pristine Mo(110), O atom (in C11H10Co2O5; bonded to C, and to 2 Mo of the surface) of the adsorbed product of the step CCTBA → CO* + C11H10Co2O5* (CCTBA dissociates at its Co-C bond), coverage 0.89 per nm² by RPBE ΔSCF on r2SCAN+rVV10 geometries (remark: not checked against measurements; the product may have lower forms) -> core-level O 1s binding-energy shift (relative to O bonded to C in gaseous CCTBA, after adding the adsorbate-free surface's work function) -3.55 eV
O vacancy in the vicinity of the a-Al2O3/a-ZrO2 interface, 0.0 Å into the amorphous Al2O3 from interface 1, at a site bonded to 2 Al + 1 Zr by HSE06 (remark: one site in one model; the glass itself may hold the carrier; not converged with the cell's size; an unsure charge correction; a lower structure may be missing; this method missed its lab check; includes rebonding) -> vertical level above valence band of amorphous ZrO2 (charge +1 to +2) 3.27 eV, relaxation energy after the vertical transition (charge +1 to +2) 1.35 eV, mass-weighted displacement ΔQ between the charge states (+2/+1) 9.3 amu^½ Å
Ta (space group P42/mnm), H migration by the interstitial mechanism, no tunneling, in the fastest direction, nearly isotropic, under 1 bar of H2, as if the solution stayed dilute and no compound formed by r2SCAN + harmonic transition-state theory (remark: this method missed its lab check on activation energies; beyond the dilute limit, so only a formal value) -> log10 of the permeability in atoms/(m s) (100 °C) 20.2, log10 of the permeability in atoms/(m s) (400 °C) 19.6, log10 of the permeability in atoms/(m s) (800 °C) 19.2
clean (0001) surface of hexagonal La2O3, C atom (bonded to O and Mo, and to O of the surface) of intact adsorbed Mo(CO)6, coverage 0.83 per nm² by PBEsol ΔSCF on r2SCAN+rVV10 geometries (remark: its lab check passed, but had no case like this; a bond of the surface opens; a little less sure, as it converged slowly) -> core-level C 1s binding energy (from the vacuum level of the adsorbate-free surface, calibrated to one measured line) 291.34 eV
OH-terminated α-Al2O3(0001) with a bridging-OH coverage of 15.3 per nm², reaction O-H* + (O)2AlEt* → (O)3Al* + C2H6 (later ligand exchange; following O-H* + AlEt3 → O-AlEt2* + C2H6 and then O-H* + O-AlEt2* → (O)2AlEt* + C2H6; the grafted Al is bonded to two O and one OH of the surface), 1.37 nm² cell by HSE06-D3(BJ)//r2SCAN+rVV10 (remark: not checked against measurements) -> reaction energy (to the separated products) -0.06 eV, reaction energy (to the adsorbed products, before desorption) -0.35 eV, desorption energy of the gaseous product 0.29 eV
an extra Ir atom in amorphous SiO2 of ordinary density, built by bond switching, charge +3, mean over cells' lowest sites by r²SCAN (remark: this method missed its lab check; the glass is a bond-switching model) -> distance from Ir to its nearest atom 2.00 Å
monoclinic HfO2, Cu interstitial, charge +1, no free-carrier scattering, 1e20 defects/cm³ by PBEsol (partly with r2SCAN force constants) + T-matrix and Boltzmann transport (remark: the same calculation in r2SCAN missed its lab check on dopants that give free carriers; the defect's scattering is probably a little low; the host's anharmonic force constants fit less well than usual) -> mean phonon-defect scattering rate (1.5 THz) 36 ns⁻¹, mean phonon-defect scattering rate (2 THz) 9.2 ns⁻¹, mean phonon-defect scattering rate (3 THz) 27 ns⁻¹, mean phonon-defect scattering rate (4 THz) 47 ns⁻¹, mean phonon-defect scattering rate (6 THz) 75 ns⁻¹, mean phonon-defect scattering rate (8 THz) 66 ns⁻¹
inward N diffusion step at the RuAl(110) surface terminated by Al and Ru, 1.3 N atoms/nm², from its most stable site up to 2.15 Å deep to that 2.15 to 4.3 Å deep by BEEF-vdW on rescaled rev-vdW-DF2 geometries (remark: not checked against measurements) -> overall barrier (without zero-point energy) 1.33 eV